| crystal | space group | system | functional | remark | result |
|---|---|---|---|---|---|
| triclinic Ca5Ge3O11 | P-1 | Fe_Ge | the study of a defect (r²SCAN, against HSE06's band edges) | - | defect formation enthalpy at mid-gap E_F under the growth conditions most favourable to the defect 1.09 eV |
| monoclinic Bi3AcS6 | P21/m | - | DFT (r2SCAN) | - | V/N 27.3 A^3/atom |
| monoclinic Pd4Mg7Ca3 | C2/m | - | r²SCAN+rVV10 | - | V/N 21.6 A^3/atom |
| orthorhombic Ta16Mg7AsO48 (100) surface | Fmmm | - | DFT (r2SCAN) | - | surface energy 1.18 J m⁻² |
| tetragonal Bi2TmO4I (001) surface | P4/mmm | - | r²SCAN+rVV10 | 4f levels left out | depth of the conduction band minimum below the vacuum level in semilocal DFT 4.98 eV; E_vac − E_VBM (semilocal DFT) 6.83 eV |
| orthorhombic BiHgAs | Pmn21 | - | r²SCAN+rVV10 | - | bulk modulus B 41 GPa |
| orthorhombic Nb14Ba4O23 | Cmmm | - | DFT (r2SCAN) | - | elongation of the Wulff polyhedron 1.22; equilibrium morphology flatness 1.26; dominant facet family's share of the equilibrium crystal shape (ECS) area 26.7 %; average surface energy γ_avg of the Wulff particle 1.21 J m⁻²; nanoparticle formation energy (size 5 nm) -2.609 eV/atom; Wulff shape sphericity Ψ 0.86 |
| tetragonal Al24Ti7Sr | P4/mmm | - | DFT (r2SCAN) | - | shear elastic modulus 78 GPa; elastic modulus (E) 187 GPa |